DFT results

At the rev-vdW-DF2 level, an ordered monolayer of the silanetriol C4H12O3Si (O-H* + R-Si(OH)3 → O-Si(OH)2R* + H2O, R = butyl) on hydroxylated monoclinic ZrO2(-111) with 4.5 bridging OH per nm² (remark: this kind of calculation missed its lab check; the silanes aren't cross-linked; at one density or more, includes a rearrangement of the surface; at one density or more, protons moved, so the layer isn't quite the equation's product) shows a packing density with the lowest energy per molecule (out of 2.25 and 4.51) of 2.25 molecules/nm².
At the DFT-PBEsol level, the band of the Hf-O stretch of OH bonded to Hf (mixed with the Zr-O stretch of O bonded to Hf and Zr; one mode per cell) at the reacting site after the step Hf-O-H* + ZrCl4 → Hf-O-ZrCl3* + HCl (earlier: HfCl4 binds at O-H and loses Cl as HCl, then H2O replaces the grafted group's Cl with OH, releasing HCl (three times)) on SiO2(101) (α-cristobalite, 4.9 single silanols/nm²) (cell area 1.6 nm²) (remark: not checked against measurements; the product may have lower forms; less sure, as it couples to atoms that were held; rough, from few k-points) shows an infrared intensity (per cell, summed over both in-plane directions) of 510 km/mol.